Simulation summary

formula	space group	method	remark	mixing energy relative to Ag2In2SeTe3 and Ag2Ga2SeTe3 in the C2 structure [meV atom⁻¹]
Ag2InGaSeTe3	P1	LAK	doubtful: it includes the strain energy of another functional's geometry	1.094